Calculated properties

With rev-vdW-DF2, we obtain for the elementary step AlH3F* → AlH3* + F* at the Al/Rh-terminated (110) surface of RhAl (remark: this method puts whole depositions too far uphill) a ΔE_rxn (species adsorbed separately) of 1.00 eV.

Calculations on the reaction Si-O + HBr → Si-Br + H-O of one molecule with one Si-O bond in porous organosilicate glass (SiCOH) with two methyl groups to three Si (modelled as Si27C18O45H54) (at one 1.64 Å bond picked for a low transition state, with the attacked Si bonded to 3 O and 1 C, and the leaving O to 2 Si at an angle of 128° to the bond) with PBE0-D3(BJ) on r2SCAN+rVV10 geometries (remark: the same calculation in r2SCAN+rVV10 missed its lab check on reaction energies; the glass is a bond-switching model) yield a ΔE_rxn (vs. free molecule + empty glass, negative = favourable) of -0.20 eV.